Computed values

Q: What does HSE06 give for near-interfacial V_O in an amorphous Al$_{2}$O$_{3}$/SiO$_{2}$ bilayer, both layers amorphous (1.2 Å into the amorphous Al2O3 from interface 1) (remark: one site in one model; includes a wider rearrangement of the stack; an unsure charge correction; a lower structure may be missing; this method missed its lab check)?
A: The defect level (+2/0) above E$_{V}$ of a-Al$_{2}$O$_{3}$ is 3.96 eV.